## CoAuIn in Imma
PBEsol+DMFT results
largest lasting moment of a d shell in the paramagnet: 0.808 μB
largest instantaneous moment of a d shell: 1.560 μB
mass enhancement of the quasiparticles: 2.397

## iron orthovanadate in I-4m2, tungsten atom occupying a vanadium lattice site (W_V), 1-in-4 replacement
PBEsol results
substitution energy: 0.83 eV

## Mg4Pt2PdAg (11-20) in R-3m, d_slab = 11.2 Å
vdW-DF2 results
work function: 4.35 eV

## MoRh2 in Cmcm, neutral Rh vacancy (next to 6 Mo and 6 Rh), 36-atom cell
HSE12 results
density of states within about 0.4 eV of the Fermi level: 0.511 states/eV per atom

## GdCo3Ga2 in P6/mmm, neutral gallium vacancy (V_Ga), pure-element reservoirs, 36-atom supercell
PBEsol results
formation energy: 3.19 eV

## SrMnNiGe2 (100) in I-4m2, d_slab = 8.3 Å
r2SCAN results
work function: 3.86 eV

## Rb2PBr5 in I4mm
r2SCAN results
lattice constant a: 7.823 Å
lattice constant c: 9.358 Å
density: 3.487 g/cm³
mean distance to the nearest neighbour: 2.765 Å
shortest distance between two atoms: 2.242 Å

## MnPd4Al5 in P4/mmm
PBEsol results
calculated band gap: 0.00 eV

## NaZrS2 (11-20) in R-3m, d_slab = 3.6 Å
r2SCAN results
density of states within about 0.2 eV of the Fermi level: 0.897 states/eV per atom

## Cr2AgS4 in C2/m
r2SCAN results
density of states within about 0.2 eV of the Fermi level: 0.408 states/eV per atom
spin polarisation near the Fermi level: 65.22 %
largest spin moment on one atom: 2.766 μB

## Ruddlesden–Popper antiperovskite Li7O2Br3, neutral bromine vacancy (V_Br) (12-fold site), 24-atom host supercell
PBEsol results
net spin moment of the cell: 1 μB
largest spin moment on one atom: 0.024 μB

## Y2Ru3PtSi4 in P-4m2, neutral ruthenium vacancy (V_Ru) (site 1 of 3), pure-element reservoirs, 30-atom supercell
r2SCAN results
formation energy: 2.47 eV